DFT results

## LaMoFe11 (#44)
r²SCAN results
Fermi-level DOS projected onto La 5d orbitals (per eV per La atom): 0.45
Fermi-level DOS projected onto La 4f orbitals (per eV per La atom): 0.062
Fermi-level DOS projected onto Mo 4d orbitals (per eV per Mo atom): 1.41
Fermi-level DOS projected onto Fe 3d orbitals (per eV per Fe atom): 0.47

## Sc2Mn17C3 (#1)
r²SCAN results
volume per atom: 13.2 A^3/atom

## ordered Rb2Mg0.5Cd0.5Pb (#12)
r²SCAN results
shortest Mg–Pb distance: 2.84 Å
shortest Cd–Pb distance: 2.85 Å
shortest Rb–Pb distance: 3.95 Å

## CuCoAlO4 (P4122)
r2SCAN+U shifted to the HSE06 gap results
static refractive index n(0): 2.44
electronic dielectric constant: 5.97
589 nm refractive index: 3.11
optical birefringence (λ → ∞): 0.115
Δn at 589 nm: 0.563
threshold energy for direct absorption of 1 per micrometer: 1.91 eV

## C17H13N (#15)
r2SCAN+rVV10 results
electron effective mass along the b axis: 1.6 m_0
c-axis electron effective mass: 3.8 m_0
effective electron mass along a*: 8.1 m_0

## MgNi8 (#139)
r²SCAN results
ε1 at 633 nm: -12
optical dielectric constant (imaginary part, 633 nm): 21

## Rb3PuO4(OH)2·H2O (#14)
r2SCAN+U results
onset of opposite-spin states below the top of the valence band: 0.25 eV
width of the fully spin-polarized energy window above the CBM: 0.09 eV

## Hf13S24 (P-1)
r²SCAN results
average Bader charge of Hf: 2.15 e
average Bader charge of S: -1.17 e

## BiCuP2Se6 (#148)
r2SCAN+rVV10 results
unsigned quadrupole coupling constant (QCC) of Cu: 28.3 MHz
position of the highest-frequency peak in the copper NQR spectrum: 14.2 MHz

## Cd4ZnO5 (R3m)
r²SCAN results
shear modulus μ: 17.2 GPa
elastic modulus: 49.1 GPa
Poisson ratio: 0.43
D_calc: 6.44 g/cm³
bulk modulus B: 109 GPa
Ranganathan–Ostoja-Starzewski anisotropy index: 3.4

## Sr3PdSi2 (P21/c)
r²SCAN results
formation energy per atom: -0.56 eV atom⁻¹

## HfRhAu2 (#63)
r²SCAN results
density of states at the Fermi level: 0.42 per eV per atom

## GaZr4N2S (P-6m2)
r²SCAN results
EFG tensor eigenvalue Vzz for Ga: -16.0 ×10²¹ V/m²
Ga-site field-gradient asymmetry parameter: 0.00
unsigned quadrupole coupling constant (QCC) of Ga: 66.1 MHz
position of the highest-frequency peak in the gallium NQR spectrum: 33.1 MHz
EFG tensor eigenvalue Vzz for N: 0.07 ×10²¹ V/m²
N-site field-gradient asymmetry parameter: 0.00

## CsCeSeF2 (#63)
r2SCAN+rVV10 results
average Bader charge of Cs: 0.89 e
average Bader charge of Ce: 2.01 e
average Bader charge of Se: -1.29 e
average Bader charge of F: -0.80 e

## ordered LaMg1.5Zn0.5 (#166)
r²SCAN results
nearest-neighbour Mg–Mg distance: 3.01 Å
shortest Mg–Zn distance: 3.03 Å
shortest La–Mg distance: 3.51 Å

## C19H12Cl2N2O4 (P-1)
r2SCAN+rVV10 results
per-atom electron population of the occupied C(2p) states: 2.7
occupied C 2p band center relative to the valence band maximum: -5.18 eV
per-atom electron population of the occupied H(1s) states: 0.7
occupied H 1s band center relative to the valence band maximum: -6.25 eV
per-atom electron population of the occupied O(2p) states: 4.4
occupied O 2p band center relative to the valence band maximum: -4.50 eV